Calculations on a Pt_Pd center (next to 2 Al, 7 Pd and 4 Sc) in Sc2Pd5Al [Pbam, no. 55] (substituted fraction x = 1/20) with HSE06 yield a mean density of states in a window of roughly ±0.4 eV centred on EF of 0.407 states/eV per atom.

Calculations on a thin film exposing the (11-20) face of ScTlGeCl6 (slab thickness of about 10 Å, indexed in the ordered cell, Cl atoms nearest the surface replaced with F) with HSE06 yield a VBM depth below vacuum of 7.00 eV.

With HSE06, we obtain for the (10-11) face of Li2CaAg2As2 [R-3m, no. 166] (7.5 Å thick film) an E_vac − E_CBM of 2.91 eV.

With r2SCAN+rVV10, we obtain for a neutral Co vacancy in Fe3Co [I4/mmm] (32-atom cell) a mean density of states in a window of roughly ±0.4 eV centred on EF of 0.528 states/eV per atom, a spin polarisation of the electronic states near the Fermi level of -49.73 %, a net spin magnetisation per cell of 76.63 μ_B and a highest spin magnetic moment among all atomic sites of 2.932 μ_B.

Calculations on a S_Te center (next to 3 Cr and 1 Mn) in Cr3Mn3Te8 [R-3m, no. 166] (substituted fraction x = 1/16) with PBEsol yield a substitution energy E_sub of -0.71 eV.

With r2SCAN, we obtain for Cl substituting for C in Ti2GaC MAX phase [P63/mmc] (1 in 8) (remark: doubtful) a substitution energy E_sub of 1.74 eV.

Calculations on a neutral Hf_Zr center (next to 6 Se) in ordered Hf0.5Zr0.5Se1.5Te0.5 [C2/m, no. 12] (supercell of 36 atoms) with r2SCAN+D3(BJ) yield an average displacement of first-nearest-neighbor atoms away from the defect site of -0.020 angstrom and a largest displacement magnitude among host-lattice atoms of 0.022 angstrom.

Calculations on a neutral Se vacancy (site 2 of 6) in TiHfTaSe6 [P3m1] (36-atom cell) with TM yield a mean density of states in a window of roughly ±0.4 eV centred on EF of 0.461 states/eV per atom.

With LDA, we obtain for the (110) face of Fe2AlSi [P4/mmm, no. 123] (7.9 Å thick film) a mean density of states in a window of roughly ±0.2 eV centred on EF of 0.955 states/eV per atom, a spin polarisation of the electronic states near the Fermi level of -39.98 % and a highest spin magnetic moment among all atomic sites of 1.385 μ_B.

Calculations on Nb2Cr [I4/mmm, no. 139] with r2SCAN yield a mean density of states in a window of roughly ±0.4 eV centred on EF of 1.063 states/eV per atom.

Calculations on U3Fe2PtGa3 [P-6] with LDA yield a magnetic moment of 0.21 μ_B/atom.

With HSE06, we obtain for fluorite protactinium dioxide a mean density of states in a window of roughly ±0.4 eV centred on EF of 0.498 states/eV per atom.

Calculations on the (100) face of MgIrP [Pnma, no. 62] (12.7 Å thick film) with MGGAC (remark: doubtful) yield a mean density of states in a window of roughly ±0.2 eV centred on EF of 0.375 states/eV per atom.

Calculations on Pt substituting for Sn in Cu2HgSnS4 [I-42m] (1 in 5) with PET-OMat-S (machine-learned potential) yield a substitution energy E_sub of 1.64 eV.

Calculations on a neutral V_N center (site 3 of 3) in Mg2MnGaN4 [Pmn21, no. 31] (32-atom supercell, referenced to the pure elements) with r2SCAN yield a formation enthalpy of 2.05 eV.

With PBEsol, we obtain for the (001) surface of TaAsTe [Immm] (6.4 Å film) an electron work function of 4.67 eV.